Calculated properties

Within r2SCAN+rVV10, the (11-2) surface of In5Bi2Te [Cm] is found to have a surface energy γ of 0.48 J/m^2.

cubic Ti2Ni21B6 (titanium nickel boride) [Fm-3m] was studied in r²SCAN, where its ρ equals 8.26 g/cm³, its E_compound − E_competing phases equals -4 meV atom⁻¹, its cohesive energy equals 5.33 eV per atom and its density of states at the Fermi level equals 0.68 per eV per atom.

tetragonal Ba4Hf3S10 (barium hafnium sulfide) [I4/mmm] was studied in G0W0 with the Wannier-Mott model (from r2SCAN) (remark: estimated for the indirect exciton, with the direct one at 2.11 eV, and with the binding by the Wannier-Mott model), where its calculated optical band gap (G0W0-BSE) equals 1.74 eV.

The (0001) surface plane of rhombohedral Li4Sn3Se8 (lithium tin selenide) [R-3m] was studied in r²SCAN, where its ionization energy equals 4.61 eV.